r2SCAN (VASP, relaxed) run on S_Ge defect at film site 8 of the a-Ti0.50(Si,Ge)0.50/Si0.5Ge0.5 contact (coordinated by 4 Ti and 2 Ge, wide sample 3) finished: bulk-to-site segregation energy = -3.47 eV, electron barrier height shift = 0.00863 eV, dopant-induced volume change = 1.95 Å3
r2SCAN (VASP, relaxed) run on arsenic incorporated interstitially in an amorphous Ti0.50(Si,Ge)0.50 film contacting Si0.5Ge0.5 (site 1 of sample 21, with 2 titanium, 3 germanium and 1 silicon neighbors) finished: bulk-to-site segregation energy = -1.03 eV, electron barrier height shift = 0.150 eV, dopant-induced volume change = 8.02 Å3
r2SCAN (VASP, relaxed) run on Se-doped a-Ti0.50Si0.50/Si contact sample 23 (dopant on Si site 4, layer 2, coordination: 2 Ti + 3 Si) finished: bulk-to-site segregation energy = -1.85 eV, electron barrier height shift = -0.269 eV, dopant-induced volume change = 8.26 Å3
PET-MAD (a learned potential, unrelaxed) run on B_Si at the a-Ti0.33Si0.67/Si contact (plane 3, site 2, 4 Si neighbours, sample 3) finished: bulk-to-site segregation energy = -0.000307 eV
PET-MAD (a learned potential, unrelaxed) run on selenium dopant replacing silicon at site 4 of plane 1, next to 3 Ti, 1 Ge and 2 Si atoms, at the interface between Si0.5Ge0.5 and amorphous Ti0.50(Si,Ge)0.50 (sample 21) finished: bulk-to-site segregation energy = -1.59 eV
PET-MAD (a learned potential, unrelaxed) run on a-Ti0.62(Si,Ge)0.38/Si0.5Ge0.5 contact sample no. 1 with Ga_Ge at film site no. 7 (8 Ti + 1 Si coordination) finished: bulk-to-site segregation energy = 0.515 eV
r2SCAN (VASP, relaxed, spin orbit: False) run on In-doped a-Ti0.50Si0.50/Si contact sample 11 (dopant on Si site 4, layer 3, coordination: 1 Ti + 4 Si) finished: bulk-to-site segregation energy = -1.06 eV, electron barrier height shift = 0.123 eV, dopant-induced volume change = -0.487 Å3
r2SCAN (VASP, relaxed) run on Sn-for-Si substitution in layer 2 of wide a-Ti0.50(Si,Ge)0.50/Si0.5Ge0.5 interface sample 1 (site 1, NN: 3 Ge + 1 Si) finished: bulk-to-site segregation energy = -0.0915 eV, electron barrier height shift = -0.0209 eV, dopant-induced volume change = 6.61 Å3